Simulation summary

According to rev-vdW-DF2, NO adsorbed on Ir(100) has a shortest adsorbate-to-substrate N–Ir bond distance of 1.98 Å and a N-O bond length of the adsorbed species of 1.19 Å.